Calculated properties

## tetragonal WRh₄ (space group I4/mmm)
MACE-MPA-0 (machine-learned potential) results
G_Hill: 143.6 GPa
E_VRH: 366.2 GPa
elastic constant C11: 497.9 GPa
elastic constant C12: 124.2 GPa
elastic constant C13: 193.7 GPa
elastic constant C33: 428.2 GPa

## cubic Lu₃Zr (space group Pm-3m), on the lattice of Sc3Zr
HSE06 results
wavenumber of the lowest-lying optical phonon at the Brillouin zone centre (negative if imaginary): 99.94 1/cm

## Ba2Au (space group P-3m1), +1.5% shear strain between [11-20] and [0001]
PET-OMat-S (machine-learned potential) results
remark: without LO-TO splitting
top zone-centre optical mode: 93 1/cm

## SrAgI5Br (space group P1)
LDA results
remark: doubtful: it includes the strain energy of another functional's geometry
E_f: -1.04 eV/atom

## orthorhombic SrAgZn₂Ga (space group Imm2), on the lattice of SrMgZn2Ga
HSE06 results
density of states N(E) averaged over approximately EF ± 0.2 eV: 0.489 states/eV per atom

## cubic K₂NaIrH₆ (space group Fm-3m)
PET-MAD-S 1.6 (machine-learned potential) results
volume: 13.0 Å³/atom

## Sr3Fe2O5 (space group Immm), at 4 GPa
r2SCAN results
maximum first-shell Fe–neighbour separation r_max: 1.965 Å
volume change: -3.963 %

## hexagonal Hf₃Sn (space group P6₃/mmc)
HSEsol results
calculated energy gap: 0.00 eV

## orthorhombic Ba₃CaSe₄ (space group Cmmm)
PET-OMat-S+D3(BJ) (machine-learned potential) results
G_Hill: 23.67 GPa
E_VRH: 59.55 GPa
νH: 0.258
polycrystalline longitudinal sound velocity: 3.901 km s⁻¹
isotropic aggregate VS: 2.227 km s⁻¹
Debye temperature derived from elastic moduli: 228.8 K

## triclinic P₈SeS₃ (space group P1)
HSE06+D3(BJ) results
conduction-band effective mass: 0.29 m0

## tetragonal Ir₂PdGa (space group P4/mmm), on the lattice of Ir2NiGa
LDA results
calculated energy gap: 0.00 eV

## orthorhombic Ta₃NbNi₂ (space group Fmm2)
PBEsol+DMFT results
calculated energy gap: 0.00 eV

## tetragonal Sc₃TiIr₄ (space group P4/mmm)
PBEsol results
elastic constant C33: 239.3 GPa
elastic constant C44: 86.84 GPa
νH: 0.325
polycrystalline longitudinal sound velocity: 4.810 km s⁻¹
isotropic aggregate VS: 2.448 km s⁻¹
Debye temperature derived from elastic moduli: 325.1 K

## rhombohedral Ca₂Pd₃Si (space group R-3m)
r2SCAN results
a: 5.601 Å
cell length c: 12.04 Å
D_calc: 6.511 g/cm³
mean nearest-neighbour distance: 2.701 Å
minimum distance from Ca to its nearest neighbors: 2.948 Å
maximum first-shell Ca–neighbour separation r_max: 3.361 Å

## tetragonal TiAu₄ (space group I4/m), -0.75% uniaxial strain along [100]
MACE-MPA-0 (machine-learned potential) results
wavenumber of the lowest-lying optical phonon at the Brillouin zone centre (negative if imaginary): 58.73 1/cm

## tetragonal Y₂IrCuC (space group P4/mmm), on the lattice of Y2IrAuC
r2SCAN results
ρλ along the c-axis: 17.67 10⁻¹⁶ Ω m²

## orthorhombic TaVN₂ (space group Pmn2₁)
LAK results
density of states N(E) averaged over approximately EF ± 0.2 eV: 0.409 states/eV per atom

## monoclinic GaAl₂N₂P (space group P2₁)
PBEsol results
low-frequency dielectric constant: 12.2

## Zn2BC2 (space group I4/mmm)
optB88-vdW results
E_f: 0.62 eV/atom

## TaNb6Zn (space group Pm-3)
HSE06 results
density of states N(E) averaged over approximately EF ± 0.2 eV: 0.845 states/eV per atom

## tetragonal CsRbCaI₄ (space group I4mm)
rSCAN results
volume: 50.8 Å³/atom

## trigonal TiMoS₃Se (space group P3m1), +2.25% uniaxial strain along [11-20]
HSE06+D3(BJ) results
calculated energy gap: 0.00 eV

## tetragonal Cs₂CaCl₂I₂ (space group I4/mmm), +3% uniaxial strain along [100]
WC results
calculated energy gap: 4.21 eV

## hexagonal Zr₃CuPd₂Al₃ (space group P-62m)
PBEsol results
elastic constant C33: 146.5 GPa
elastic constant C44: 90.09 GPa
νH: 0.344
polycrystalline longitudinal sound velocity: 5.508 km s⁻¹
isotropic aggregate VS: 2.686 km s⁻¹
Debye temperature derived from elastic moduli: 349.5 K

## tetragonal ScFeAu₄ (space group P4/mmm)
PET-OMat-S (machine-learned potential) results
volume: 17.5 Å³/atom

## Ni6Ga4MgAl (space group I4/mmm)
r2SCAN results
remark: without LO-TO splitting
top zone-centre optical mode: 348 1/cm

## Na6Ga2As3P (space group Cm)
LDA results
remark: doubtful: it relaxed to a cell whose proportions differ from the given one's by over 8%
conduction-band effective mass: 0.56 m0

## orthorhombic PtCu (space group Cmcm)
PBEsol results
volume: 13.3 Å³/atom

## NiAs-type ScTe (space group P6₃/mmc), -1.5% uniaxial strain along [11-20]
optB86b-vdW results
calculated energy gap: 0.00 eV

## tetragonal ScY₂AlN₄ (space group I-4)
r2SCAN results
remark: doubtful
conduction-band effective mass: 1.96 m0

## Zr2TaNb5O12 (space group P1)
r2SCAN results
average high-frequency dielectric constant: 6.347
directionally averaged long-wavelength refractive index: 2.519

## orthorhombic Sc₂SiAl (space group Pmma)
BEEF-vdW results
density of states N(E) averaged over approximately EF ± 0.2 eV: 0.785 states/eV per atom